First-principles data

Formula	Space group	Case	Theory	Result
RbCdSbBr3Cl3	P1	-1.6% uniaxial strain along [100]	PET-OMat-S+D3(BJ) (machine-learned potential)	elastic strain energy 0.407 meV per atom; uniaxial stress σ (positive in tension) -0.244 GPa
coesite (SiO2)	C2/c	-0.5% biaxial strain in the (010) plane	Vashishta (force field)	elastic strain energy 0.195 meV per atom; average in-plane normal stress (+ tensile, − compressive) -0.531 GPa
GeC	R-3m	-1.5% biaxial strain in the (0001) plane	PBEsol+D3(BJ)	elastic strain energy 9.119 meV per atom; average in-plane normal stress (+ tensile, − compressive) -7.590 GPa
D022 VPt3	I4/mmm	+1.5% uniaxial strain along [110], other dimensions held	PET-OMat-S (machine-learned potential)	elastic strain energy 3.976 meV per atom; uniaxial stress σ (positive in tension) 5.503 GPa
InAl2N3	P-3m1	+0.8% uniaxial strain along [11-20]	GGA-PBEsol	elastic strain energy 0.669 meV per atom; uniaxial stress σ (positive in tension) 2.982 GPa
Ta	Im-3m	+2.4% uniaxial strain along [111], other dimensions held	spline MEAM (force field)	elastic strain energy 10.95 meV per atom; uniaxial stress σ (positive in tension) 7.579 GPa
Au	Fm-3m	+3% uniaxial strain along [001], other dimensions held	PET-MAD-S 1.6 (machine-learned potential)	elastic strain energy 6.816 meV per atom; uniaxial stress σ (positive in tension) 4.014 GPa
SnC	P42/mnm	+0.5% uniaxial strain along [001]	r2SCAN+D3(BJ)-ATM	elastic strain energy 0.331 meV per atom; uniaxial stress σ (positive in tension) 1.268 GPa
InGa5Te3Se3	Cm	-2% uniaxial strain along [010]	rVV10	elastic strain energy 2.154 meV per atom; uniaxial stress σ (positive in tension) -1.198 GPa
Li3SbS4	P-43m	+1% biaxial strain in the (001) plane	SCAN+rVV10	elastic strain energy 0.467 meV per atom; average in-plane normal stress (+ tensile, − compressive) 0.269 GPa
Mg2Cu3S4Te	R3m	+1.5% uniaxial strain along [0001]	PET-OMat-S (machine-learned potential)	elastic strain energy 1.197 meV per atom; uniaxial stress σ (positive in tension) 1.178 GPa
B1 AgCl	-	-1.6% uniaxial strain along [111]	r²SCAN	elastic strain energy 0.273 meV per atom; uniaxial stress σ (positive in tension) -0.251 GPa